Calculated properties

compound; case; method; remark; energy difference between polarization states (up minus down) [J m⁻²]
tetragonal PbTiO3(001) thin film (space group P4mm) with platinum (001) top and bottom electrodes shorted together; 17 cation planes thick, ending in PbO, fcc Pt strained to fit the film, abrupt single-domain model, with Ba in place of all the outermost cations at its top interface; r2SCAN+rVV10; not checked against measurements; 0.04
ferroelectric orthorhombic (Pca2_1) Hf0.5Zr0.5O2(001) sandwiched between RuAl(110) electrodes under short-circuit conditions; 8 cation planes thick, ordered alloy, CsCl-type RuAl strained to fit the film, abrupt single-domain model, polarization counted from cubic fluorite, with 1 O added for each outermost cation at its top interface; PBEsol with a finer k-mesh on r2SCAN+rVV10 geometries; "not checked against measurements; an electrode reconstructed"; -0.34